| Crystal | Symmetry | System | Functional | Remark | Smallest-magnitude principal value of the ¹⁷O hyperfine tensor [MHz] | Intermediate-magnitude principal value of the ¹⁷O hyperfine tensor [MHz] | ¹⁷O A-tensor eigenvalue of largest magnitude [MHz] | Core-polarization contribution to the ¹⁷O isotropic hyperfine coupling constant [MHz] |
|---|---|---|---|---|---|---|---|---|
| α-Al2O3 | R-3c, no. 167 | Cu_i–Ga_Al, charge 0, spin 1/2, about C3 symmetry, nucleus: O with 4 Al at 1.81 to 1.99 Å, 4.33 Å from the atom with the most spin, mean of 3 alike | HSE | this charge is never the stable one | -6.16 | -6.24 | -8.35 | 0.37 |
| C-type Y2O3 | - | V_Y–Ge_Y, charge -1, spin 1/2, on the Y site with 6 O at a mean 2.28 Å and the Y site with 6 O at a mean 2.28 Å, about C1 symmetry, nucleus: O with 4 Y at 2.20 to 2.33 Å, 2.89 Å from the atom with the most spin | HSE | this charge is never the stable one | -1.98 | -2.06 | -16.3 | 3.81 |
| m-HfO2 | - | V_O–Nb_Hf, charge -2, spin 1/2, on the O site with 4 Hf at a mean 2.20 Å, about C1 symmetry, nucleus: O with 3 Hf at 2.12 to 2.15 Å and 1 Nb at 2.26 Å, 2.26 Å from the atom with the most spin | HSE | - | 0.93 | 2.96 | -9.53 | 1.69 |
| periclase (MgO) | - | Os_Mg center, charge +3, spin 3/2, about Oh symmetry, nucleus: O with 1 Os at 1.96 Å and 5 Mg at 2.17 to 2.33 Å, 1.96 Å from the atom with the most spin, mean of 6 alike | HSE | - | 5.13 | -7.77 | -7.77 | 5.63 |
| alpha-quartz SiO2 | - | Zr_Si–Ge_Si, charge -1, spin 1/2, about C1 symmetry, nucleus: O with 1 Si at 1.61 Å, 1 Ge at 1.95 Å and 1 Zr at 2.57 Å, 1.95 Å from the atom with the most spin | HSE | a lower, rearranged state exists | -107 | -108 | -181 | 18.7 |
| hexagonal La2O3 | P-3m1, no. 164 | Hf_La–Hf_La, charge -1, spin 1/2, about C1 symmetry, nucleus: O with 4 La at 2.31 to 2.57 Å, part of the defect, 5.09 Å from the atom with the most spin | HSE | this charge is never the stable one; the cell is far too small for this state | -2.34 | -2.39 | -2.88 | 0.01 |
| ordered Hf0.5Zr0.5O2 | Pc, no. 7 | Ga_Hf–F_O, polar orthorhombic phase, Hf and Zr in alternate (001) planes, charge -1, spin 1/2, on the O site with 2 Hf and 1 Zr at a mean 2.11 Å, about C1 symmetry, nucleus: O with 1 Ga at 2.00 Å and 2 Zr at 2.01 to 2.12 Å, 2.0 Å from the atom with the most spin | HSE | this charge is never the stable one | -47.2 | -47.5 | -65.5 | 4.03 |
| tetragonal GeO2 | - | Fe_Ge center, charge 0, spin 1, about D2h symmetry, nucleus: O with 3 Ge at 1.87 to 1.91 Å, 3.35 Å from the atom with the most spin, mean of 4 alike | HSE | - | 0.25 | 0.34 | -0.52 | 0.03 |
| beta-Ga2O3 | C2/m | Fe on Ga's site next to Si on Ga's site, charge +1, spin 5/2, on the Ga site with 4 O at a mean 1.84 Å and the Ga site with 6 O at a mean 2.00 Å, about Cs symmetry, nucleus: O with 1 Si at 1.65 Å and 1 Fe at 2.10 Å, 2.1 Å from the atom with the most spin | HSE | - | -7.17 | -7.48 | -14.6 | 1.63 |
| monoclinic ZrO2 | P21/c, no. 14 | Sn_Zr center, charge -1, spin 1/2, about C1 symmetry, nucleus: O with 3 Zr at 2.12 to 2.21 Å, 2.53 Å from the atom with the most spin | HSE | this charge is never the stable one | -26.4 | -26.5 | -42.5 | 3.78 |